First-principles data

Fe7Al (I4/mmm) | r2SCAN | maximum atomic magnetic moment μ_max: 2.70 μ_B | volume magnetization μ_0M: 2.16 T | Fermi-level spin polarization magnitude: 27 % | energy by which FM order is favored over the best competing order: 89 meV per magnetic atom
CeNiC2 (Amm2) | r2SCAN (remark: the magnetic order is undecided) | maximum atomic magnetic moment μ_max: 0.76 μ_B | volume magnetization μ_0M: 0.00 T | Fermi-level spin polarization magnitude: 0.00 %
TiMnSn4 (P6222) | r2SCAN | maximum atomic magnetic moment μ_max: 3.66 μ_B | volume magnetization μ_0M: 0.27 T | Fermi-level spin polarization magnitude: 12 % | energy by which FM order is favored over the best competing order: 46 meV per magnetic atom
Ag2F3 (R-3c) | r2SCAN | maximum atomic magnetic moment μ_max: 0.32 μ_B | volume magnetization μ_0M: 0.15 T | Fermi-level spin polarization magnitude: 100 % | energy by which FM order is favored over the best competing order: 19 meV per magnetic atom
Hf2Fe7 (C2/m) | r2SCAN | maximum atomic magnetic moment μ_max: 2.71 μ_B | volume magnetization μ_0M: 1.48 T | Fermi-level spin polarization magnitude: 14 % | energy by which FM order is favored over the best competing order: 79 meV per magnetic atom
Fe11O12 (P-1) | r2SCAN+U+rVV10 | maximum atomic magnetic moment μ_max: 3.87 μ_B | volume magnetization μ_0M: 0.00 T | energy by which FM order is favored over the best competing order: -54 meV per magnetic atom
α-Cu3V2O8 (P-1) | r2SCAN+U | maximum atomic magnetic moment μ_max: 0.67 μ_B | volume magnetization μ_0M: 0.00 T | energy by which FM order is favored over the best competing order: -10 meV per magnetic atom
LiRh (P-6m2) | r2SCAN (remark: the magnetic order is undecided) | maximum atomic magnetic moment μ_max: 0.37 μ_B | volume magnetization μ_0M: 0.00 T | Fermi-level spin polarization magnitude: 0.00 % | energy by which FM order is favored over the best competing order: -3 meV per magnetic atom